AM05 predicts that Zn4SiS6 [Cc] has a hole mass (harmonic mean over directions) of 0.657 m_e. DFT (LDA) predicts that BaSnO2 [P4mm] (remark: doubtful) has a hole mass (harmonic mean over directions) of 0.897 m_e. PBE+D3 gives cubic perovskite CsCdF3 [Pm-3m] (+3.6% uniaxial strain along [001]) (remark: doubtful) a hole mass (harmonic mean over directions) of 1.125 m_e. DFT-PBE gives Y2GeSiO7 [Cm, No. 8] (+1.5% biaxial strain in the (010) plane) (remark: doubtful) a hole mass (harmonic mean over directions) of 2.598 m_e. mBJ gives Al2BiScO6 [R3, No. 146] a hole mass (harmonic mean over directions) of 1.797 m_e. DFT-PBEsol predicts that HfZrO4 [P21/m] (+1% biaxial strain in the (001) plane) has a hole mass (harmonic mean over directions) of 1.191 m_e, an energy relative to the unstrained cell of 1.769 meV/atom and a mean in-plane stress, positive in tension of 2.868 GPa. r2SCAN+rVV10 gives ScGa2BN4 [P3m1, No. 156] (on the lattice of Ga2AlBN4) a hole mass (harmonic mean over directions) of 0.646 m_e. PBE+D3 predicts that B6N5P [P-6m2, No. 187] has a hole mass (harmonic mean over directions) of 0.109 m_e. DFT (r2SCAN) predicts that Ga5PAs4 [R3m] has a hole mass (harmonic mean over directions) of 0.144 m_e. DFT (LDA) predicts that HfSiC2 [P6_3mc, No. 186] has a hole mass (harmonic mean over directions) of 0.330 m_e. DFT (r2SCAN) predicts that ordered InTe0.5Se0.25S0.25 [P3m1, No. 156] (+1.5% biaxial strain in the (0001) plane) has a hole mass (harmonic mean over directions) of 0.127 m_e. DFT-PBE predicts that Al5GaAs6 [Pmm2, No. 25] (+1.5% biaxial strain in the (001) plane) has a hole mass (harmonic mean over directions) of 0.187 m_e, an energy relative to the unstrained cell of 3.370 meV/atom and a mean in-plane stress, positive in tension of 1.523 GPa. DFT-PBE gives Au2CsI3 [Cmcm, No. 63] a hole mass (harmonic mean over directions) of 1.351 m_e. GFN1-xTB (tight binding) gives ordered W0.75Mo0.25Se2 [P-6m2, No. 187] (+1% biaxial strain in the (0001) plane, other dimensions held) a hole mass (harmonic mean over directions) of 0.757 m_e, an energy relative to the unstrained cell of 2.300 meV/atom and a mean in-plane stress, positive in tension of 1.867 GPa. DFT-PBEsol gives beta-germanium(IV) nitride [P6_3/m, No. 176] (remark: doubtful) a hole mass (harmonic mean over directions) of 8.359 m_e. optB88-vdW predicts that B4N3P [Cm, No. 8] (-0.75% biaxial strain in the (001) plane) has a hole mass (harmonic mean over directions) of 0.356 m_e. mBJ predicts that Lu2ScAlO6 [P4/mmm] (remark: doubtful) has a hole mass (harmonic mean over directions) of 1.276 m_e. DFT-PBEsol predicts that GeSi3O8 [Cmmm] has a hole mass (harmonic mean over directions) of 1.226 m_e. DFT-PBEsol predicts that B2Te5 [I4/m, No. 87] has a hole mass (harmonic mean over directions) of 0.294 m_e, a shear modulus (Hill average) of 25.15 GPa, a Young's modulus (Hill average) of 57.92 GPa, an elastic constant C11 of 60.68 GPa and an elastic constant C12 of -4.75 GPa. DFT-PBE predicts that Cu7NaO4 [C2/m, No. 12] (+4.5% shear strain between [010] and [001]) (remark: doubtful) has a hole mass (harmonic mean over directions) of 0.837 m_e. DFT-PBE gives ordered Mg0.5Cd0.5S0.5Se0.5 [P3m1, No. 156] (+3.6% uniaxial strain along [11-20]) a hole mass (harmonic mean over directions) of 0.496 m_e. optB88-vdW gives Cd5SeTe4 [R3m] a hole mass (harmonic mean over directions) of 0.130 m_e. r2SCAN+rVV10 predicts that h-boron nitride [P6_3/mmc, No. 194] (remark: doubtful) has a hole mass (harmonic mean over directions) of 1.008 m_e. DFT (r2SCAN) predicts that ordered CuIn0.75Al0.25O2 [P2/m, No. 10] (+1% uniaxial strain along [001], other dimensions held) (remark: doubtful) has a hole mass (harmonic mean over directions) of 3.214 m_e.